Computed values

TaVSiC3 (P3m1, trigonal) was studied in PET-OMat-S (machine-learned potential), where its min. optical phonon freq. at Γ (imag. as negative) equals 81.75 cm-1. Within HSE06, BaMgPt2In (I-4m2, tetragonal) is found to have a mean density of states in a window of roughly ±0.2 eV centred on E_F of 0.399 states/eV per atom. Within PET-OMat-S (machine-learned potential), SrRuRhSi2 (I-4m2) (remark: without LO-TO splitting) is found to have a highest-frequency Γ mode without LO–TO splitting of 369 cm-1. Within HSE06, Y6C3Se2S (C2/m, monoclinic) is found to have an atomic volume of 19.7 Å³ per atom. Cu3Al (I4/mmm, tetragonal) was studied in r2SCAN, where its resistivity–mean free path product in the basal plane equals 7.302 10⁻¹⁶ Ω m² and its ρλ along the c-axis equals 7.286 10⁻¹⁶ Ω m². Sn4Si3Ge (Cm) was studied in BEEF-vdW (remark: doubtful: it includes the strain energy of another functional's geometry), where its ΔH_mix relative to SnGe (P-6m2) and SnSi (P-6m2) equals 5.106 meV/atom. Within HSEsol, Zr2Zn2GaAl (P-6m2, hexagonal) is found to have an atomic volume of 16.9 Å³ per atom. Within HSE06, Sr3ZnMg3Si2 (P-62m, hexagonal) (on the lattice of Sr3ZnAl3Si2) is found to have a mean density of states in a window of roughly ±0.2 eV centred on E_F of 0.526 states/eV per atom. BaWF6 (R-3m) was studied in PBEsol (remark: doubtful: it relaxed to a cell whose proportions differ from the given one's by over 8%), where its atomic volume equals 14.8 Å³ per atom. AuInSb (R-3m, rhombohedral) was studied in WC, where its mean density of states in a window of roughly ±0.2 eV centred on E_F equals 0.401 states/eV per atom. Within HSE06, Zn6Ta3VO16 (Cm) is found to have a frequency of the highest optical mode at Γ in the computed cell of 893.5 cm-1 and a ΔH_mix relative to Zn3V2O8 (Cmce) and Zn3Ta2O8 (Cmce) of -0.869 meV/atom. Pb2Si3C4Ge (I-4m2, tetragonal) was studied in HSE06, where its mean density of states in a window of roughly ±0.2 eV centred on E_F equals 0.051 states/eV per atom. Within r2SCAN+rVV10, Pt2NiAl (P4/mmm, tetragonal) is found to have a computed band gap E_g of 0.00 eV. Pb2CdSSe2 (Imm2, orthorhombic) was studied in r2SCAN+SOC, where its computed band gap E_g equals 0.53 eV. RbK3Na2As2 (P3m1, trigonal) was studied in PET-OMat-S (machine-learned potential), where its atomic volume equals 34.7 Å³ per atom. Within HSE06, CsRbAgSb (Ama2) (-1.5% biaxial strain in the (001) plane) is found to have a computed band gap E_g of 1.87 eV. PbCd4SeTe4 (R3m, rhombohedral) was studied in PET-OMAD-S+D3(BJ) (machine-learned potential), where its E_form equals -0.23 eV/atom. Within rev-vdW-DF2, NaZnTeH (R-3m, rhombohedral) is found to have an E_form of -0.44 eV/atom. AuMnO2 (C2/m, monoclinic) was studied in HSE06 (remark: not the ground state), where its atomic volume equals 12.7 Å³ per atom. Within r2SCAN, Sc2InAl2N5 (R-3m, rhombohedral) (remark: without LO-TO splitting) is found to have a highest-frequency Γ mode without LO–TO splitting of 735 cm-1. Within r2SCAN, CrB-type NbB (Cmcm) (+4.5% shear strain between [001] and [010]) is found to have an avg. NN distance r_NN of 2.117 Å, a minimum distance from B to its nearest neighbors of 1.840 Å and a longest B bond length in the first coordination shell of 1.933 Å. Within HSE06, AgAl5 (P-62m, hexagonal) is found to have an atomic volume of 16.8 Å³ per atom. Rb2CN2 (C2/m, monoclinic) was studied in PBEsol, where its low-frequency dielectric constant equals 7.6. Ta2NbRu6Pt3 (C2/m, monoclinic) was studied in MACE-MPA-0 (machine-learned potential), where its E_form equals -0.43 eV/atom.